When thermal ALD of Ir on Ir(111) from Ir(EtCp)(cod), then H2 (doses: 10 Pa for 2 s then 100 Pa for 10 s, with 5 s purges, cod: 1,5-cyclooctadiene) is calculated with a mean-field microkinetic model on RPBE//rev-vdW-DF2 (worse than guessing on published processes) (remark: this model missed its lab check; the model has no sink for the precursor's carbon, so any that stays limits growth; no growth of Ir; that may be false, as this functional puts deposition too far uphill), the net Ir GPC at 100 °C is 0.00 atoms/nm², the net Ir GPC at 200 °C is 0.00 atoms/nm², the net Ir GPC at 300 °C is 0.00 atoms/nm² and the net Ir GPC at 400 °C is 0.00 atoms/nm².